Computed values

Q: What does r2SCAN+rVV10 give for UHICl (R3m, rhombohedral)?
A: The electron mass m* in the basal (ab) plane is 1.8 mₑ and the effective mass of electrons along the crystallographic c axis is 43 mₑ.